First-principles data

We ran optB88-vdW on WNbTaSi6(100) (space group Fmm2) (9.2 Å slab) and found that its N(E) within ~0.2 eV of EF is 0.394 states/eV per atom. When In2PdZr(110) (space group Cmcm) (8.1 Å slab) is calculated with r²SCAN, the N(E) within ~0.2 eV of EF is 0.496 states/eV per atom. When ordered Ta0.5Nb0.5Au(010) (space group Cmm2) (8.4 Å slab) is calculated with r²SCAN, the N(E) within ~0.2 eV of EF is 0.730 states/eV per atom. We ran r²SCAN on the (010) surface of Sr2AuIn3 (space group Cm) (4.9 Å film) and found that its N(E) within ~0.2 eV of EF is 0.714 states/eV per atom. When Ni3Cu4 (space group C2/m) is calculated with r2SCAN+rVV10, the N(E) within ~0.2 eV of EF is 0.727 states/eV per atom, the spin polarization P close to the Fermi level is -48.33 % and the max. atomic spin moment ms is 0.495 μB. We ran BEEF-vdW on ordered CoGe0.2Si0.8(110) (space group P4/m) (9.1 Å slab) and found that its N(E) within ~0.2 eV of EF is 0.555 states/eV per atom. We ran BEEF-vdW on the (101) surface of Cu4As (space group I4/m) (9.3 Å film) and found that its N(E) within ~0.2 eV of EF is 0.264 states/eV per atom. We ran r²SCAN on ZnIrScY(110) (space group F-43m) (4.7 Å slab) and found that its N(E) within ~0.2 eV of EF is 0.982 states/eV per atom. We ran LDA on Ni2RhIr(100) (space group I-4m2) (5.4 Å slab) and found that its N(E) within ~0.2 eV of EF is 1.908 states/eV per atom. When Ga6Ag5Mg(010) (space group C2/m) (13.2 Å slab) is calculated with r2SCAN+D3(BJ)-ATM, the N(E) within ~0.2 eV of EF is 0.341 states/eV per atom. When the (11-20) surface of Hf4GeC2Bi (space group P-6m2) (8.3 Å film) is calculated with r2SCAN+SOC, the N(E) within ~0.2 eV of EF is 0.442 states/eV per atom. When Zn2RhBa (space group R3m) is calculated with HSE, the N(E) within ~0.2 eV of EF is 0.376 states/eV per atom and the mean Fermi speed is 5.094 10⁵ m/s. We ran HSEsol on the (100) surface of Zr2Ni2Sn (space group P42/mnm) (10.5 Å film) and found that its N(E) within ~0.2 eV of EF is 0.515 states/eV per atom. When MoTi3C4 (space group C2/m) is calculated with BEEF-vdW, the N(E) within ~0.2 eV of EF is 0.337 states/eV per atom. We ran HSE on ordered Sn0.5Ge3.5C(100) (space group I-4m2) (3.7 Å slab) (remark: doubtful) and found that its N(E) within ~0.2 eV of EF is 0.203 states/eV per atom. When a (110)-cut slab of SnPd2Y (around 7 angstroms thick, outermost palladium swapped out for gold) is calculated with TASK, the N(E) within ~0.2 eV of EF is 0.364 states/eV per atom. We ran HSE on the (100) surface of BaIrRhP2 (space group I-4m2) (3.9 Å film) and found that its N(E) within ~0.2 eV of EF is 0.897 states/eV per atom. When BiY2Te(11-20) (space group R-3m) (4.4 Å slab) is calculated with AM05 (remark: doubtful), the N(E) within ~0.2 eV of EF is 0.693 states/eV per atom. When a (100) slab of U3O8 (triuranium octaoxide) (space group Cmmm) (3.5 Å slab) is calculated with GGA-PBEsol (remark: doubtful), the N(E) within ~0.2 eV of EF is 1.225 states/eV per atom and the spin polarization P close to the Fermi level is 97.26 %. When PtV(101) (space group P4/mmm) (19.8 Å slab) is calculated with LDA, the N(E) within ~0.2 eV of EF is 0.889 states/eV per atom. We ran SCAN+rVV10 on TaHfSi(100) (space group P4/nmm) (11.3 Å slab) and found that its N(E) within ~0.2 eV of EF is 0.678 states/eV per atom. When Pd5Ir(11-20) (space group P-6m2) (4.1 Å slab) is calculated with r2SCAN+SOC, the N(E) within ~0.2 eV of EF is 1.712 states/eV per atom. When a two-dimensional crystal of TiSTe (space group R-3m) (1L nanosheet) is calculated with optB88-vdW, the N(E) within ~0.2 eV of EF is 0.509 states/eV per atom. We ran r2SCAN+SOC on MoV6(100) (space group C2/m) (8.9 Å slab) and found that its N(E) within ~0.2 eV of EF is 1.314 states/eV per atom.